DFT results

TiSnSe$_4$ in #10, 2D form, N = 2 layers by PBE+D3(BJ) -> DOS near E$_F$ (about ±0.2 eV) 0.223 states/eV per atom
delta′-NbN (10$\bar{1}$0) in #194, 5.1 Å thick film by PBEsol -> DOS near E$_F$ (about ±0.2 eV) 0.784 states/eV per atom
MoP2 in C2/m, (100) surface, 14.7 Å film by r2SCAN -> DOS near E$_F$ (about ±0.2 eV) 0.286 states/eV per atom
anti-CdI2-type Ti$_2$O by PBE -> DOS near E$_F$ (about ±0.2 eV) 0.372 states/eV per atom
YGa$_2$ (11$\bar{2}$0) in #191, 6.3 Å thick film by optB88-vdW -> DOS near E$_F$ (about ±0.2 eV) 0.828 states/eV per atom
IrNiSi$_2$ (100) in #31, 5.2 Å thick film by LDA -> DOS near E$_F$ (about ±0.2 eV) 0.452 states/eV per atom
Mg$_3$Bi (111) in #221, 7.9 Å thick film by PBEsol (remark: doubtful) -> DOS near E$_F$ (about ±0.2 eV) 0.469 states/eV per atom
IrPd in R-3m, (11-20) surface, 6.8 Å film by PBE -> DOS near E$_F$ (about ±0.2 eV) 1.740 states/eV per atom
TaNbC in #156 by r2SCAN -> DOS near E$_F$ (about ±0.2 eV) 0.246 states/eV per atom, G$_{Hill}$ 133.6 GPa, Young's modulus (Voigt–Reuss–Hill average) 340.7 GPa, C11 460.8 GPa, C12 160.9 GPa, C13 134.1 GPa
BaCu (10$\bar{1}$0) in #194, 11.6 Å thick film by r2SCAN -> DOS near E$_F$ (about ±0.2 eV) 0.738 states/eV per atom
TiHfCN in R3m, (11-20) surface, 7.9 Å film by PBEsol -> DOS near E$_F$ (about ±0.2 eV) 0.284 states/eV per atom
CoCdAs in #129 by PBE -> DOS near E$_F$ (about ±0.2 eV) 0.530 states/eV per atom, spin polarisation of the electronic states near the Fermi level -10.64 %, maximum local spin moment 0.734 Bohr magnetons
Pd2Au3 in C2/m, (100) surface, 4.0 Å film by PBEsol (remark: doubtful) -> DOS near E$_F$ (about ±0.2 eV) 0.651 states/eV per atom
FeB-type TiSi (001), 7.4 Å thick film by RPBE -> DOS near E$_F$ (about ±0.2 eV) 1.019 states/eV per atom
Cu in Fm-3m by SCAN -> DOS near E$_F$ (about ±0.2 eV) 0.278 states/eV per atom, average Fermi velocity 11.54 10⁵ m/s
MnFe$_2$CoNi$_2$ (001) in #10, 12.2 Å thick film by WC -> DOS near E$_F$ (about ±0.2 eV) 0.662 states/eV per atom, spin polarisation of the electronic states near the Fermi level -38.60 %, maximum local spin moment 3.253 Bohr magnetons
MnMoN2 in P63/mmc by r2SCAN -> DOS near E$_F$ (about ±0.2 eV) 0.314 states/eV per atom, maximum local spin moment 2.386 Bohr magnetons
NbWMo in Fmm2, (010) surface, 6.8 Å film by PBEsol -> DOS near E$_F$ (about ±0.2 eV) 1.040 states/eV per atom
3R-NbSe$_2$ in #160, 2D form, N = 3 layers by PBE+D3(BJ) -> DOS near E$_F$ (about ±0.2 eV) 0.870 states/eV per atom
WMn (010) in #65, 10.7 Å thick film by PBEsol -> DOS near E$_F$ (about ±0.2 eV) 1.052 states/eV per atom, spin polarisation of the electronic states near the Fermi level 26.49 %, maximum local spin moment 1.719 Bohr magnetons
TaW$_2$ (001) in #69, 20.3 Å thick film by PBEsol -> DOS near E$_F$ (about ±0.2 eV) 0.545 states/eV per atom
SrSi$_2$ (11$\bar{2}$0) in #166, 5.8 Å thick film by PBE (remark: doubtful) -> DOS near E$_F$ (about ±0.2 eV) 0.059 states/eV per atom
NbWS$_2$Se$_2$ in #8 by r2SCAN -> DOS near E$_F$ (about ±0.2 eV) 0.449 states/eV per atom
TiGeSi in Fdd2, (010) surface, 10.7 Å film by WC -> DOS near E$_F$ (about ±0.2 eV) 0.647 states/eV per atom
WGeSi (100) in #107, 4.9 Å thick film by PBEsol -> DOS near E$_F$ (about ±0.2 eV) 0.482 states/eV per atom
CoFe, (110) thin film, about 12 Å thick, with platinum in place of the outermost iron by PBE -> DOS near E$_F$ (about ±0.2 eV) 0.789 states/eV per atom, spin polarisation of the electronic states near the Fermi level -43.81 %, maximum local spin moment 2.712 Bohr magnetons
PtTe in R-3m by PBE+D3(BJ) -> DOS near E$_F$ (about ±0.2 eV) 0.480 states/eV per atom, average Fermi velocity 8.220 10⁵ m/s
TaVN2 in P-6m2, (11-20) surface, 8.5 Å film by PBEsol -> DOS near E$_F$ (about ±0.2 eV) 0.395 states/eV per atom, spin polarisation of the electronic states near the Fermi level -9.56 %
NaTl (001) in #227, 9.6 Å thick film by PBE (remark: doubtful) -> DOS near E$_F$ (about ±0.2 eV) 0.732 states/eV per atom
PtZnSn2 in P-3m1 by r2SCAN -> DOS near E$_F$ (about ±0.2 eV) 0.388 states/eV per atom, average Fermi velocity 9.363 10⁵ m/s
ZrTiSi$_2$ (100) in #31, 5.5 Å thick film by PBEsol -> DOS near E$_F$ (about ±0.2 eV) 0.552 states/eV per atom
PdNiGe$_2$ (010) in #11, 5.3 Å thick film by PW91 -> DOS near E$_F$ (about ±0.2 eV) 0.441 states/eV per atom